First-principles data

* monoclinic ZrO2 in P2_1/c, (La_Zr + Si_Zr) complex, defect charge of -1: r2SCAN meta-GGA Bader charge on a single Zr atom at 4.8 Å from the defect centre 2.65 e